Simulation summary

HSE06 (relaxed in HSE06) predicts that O interstitial in amorphous In-Zn-O (In:Zn = 5:1) (at a site where it relaxes in charge state 0 to a peroxide ion, with O–In bonds of 2.19, 2.20 and 2.64 Å on one O and 2.13 and 2.29 Å on the other) (remark: a learned potential made the glass; not checked against measurements, and a related check on crystals missed; one site in one model; includes a lasting rearrangement of the glass) has a transition level below conduction band (0/-1) of -0.04 eV, a transition level above valence band (0/-2) of 1.72 eV and a transition level above valence band (0/-1) of 2.04 eV.
rev-vdW-DF2 predicts that the surface reaction CH3C(O)CHC(CH2)O_ads → CH2C(O)CHC(CH2)O_ads + H_ads on NiSi(010) terminated by both Ni and Si atoms (axis convention b < a < c) (remark: not checked against measurements) has a reaction energy (each species adsorbed separately) of 0.03 eV.
RPBE//r²SCAN+rVV10 gives the reaction Sn* + NbF5(g) → [1 Nb in Sn's place, with 1 F adsorbed]* + SnF4(g) at a top Sn atom (originally bonded to 5 O) on pristine rutile SnO2(110) (1.29 nm² supercell) (remark: not checked against measurements; sensitive to the slab's thickness) a reaction energy of the conversion of 0.69 eV.
B2GP-PLYP-D3(BJ)//ωB97X-D3(BJ) gives the gas-phase dissociative ionization e⁻ + HfCpBr3 → HfBr3 + Cp⁺ + 2 e⁻ (remark: not checked against measurements) a thermochemical threshold energy at 0 K of 12.93 eV.
LC-ωPBE-D3(BJ)/SMD//B3LYP-D4 with no outer waters gives the aqueous conversion of [Hg(NH3)(OH)(H2O)2]⁺ (distorted seesaw, singlet) to [Hg(NH3)(OH)(H2O)]⁺ (T-shaped, singlet) (liquid water as the balancing species) (remark: not checked against measurements) a standard Gibbs energy change at 25 °C of -6.8 kJ/mol.
r²SCAN-D4/SMD//B3LYP-D4 predicts that Si–Si scission by HF2⁻(aq) at SiH-Si in the Si(100) cluster model (dimer backbond, H-terminated Si9 cage) (explicit solvation by 3 extra waters, 1 molar etchant, direct channel, not via an adduct) (remark: this method missed its lab check; a lower path may exist) has a Gibbs energy barrier at 25 °C (largest rise from the reactants or any minimum reached first) of 112.5 kJ/mol and a log10 of the Eyring rate per bond in s⁻¹ (25 °C, 1 mol/L of etchant) of -6.9.
rev-vdW-DF2 gives the reaction RuO(cod)* → Ru(cod)* + O* on Ru(0001) (cod: 1,5-cyclooctadiene) a Ru-O distance in the transition state (breaking bond) of 3.07 Å, a magnitude of the transition state's imaginary frequency (rigid slab) of 48 cm-1, a net Bader charge on the adsorbate in the transition state of -0.68 e and a zero-point correction to the forward barrier of -0.03 eV.
rev-vdW-DF2 predicts that the elementary step CHCH2CHC* + * → CCH2CHC* + H* on Rh(211) has a C-H distance in the transition state (breaking bond) of 1.56 Å, a magnitude of the transition state's imaginary frequency (rigid slab) of 735 cm-1, a net Bader charge on the adsorbate in the transition state of -0.53 e and a zero-point correction to the forward barrier of -0.13 eV.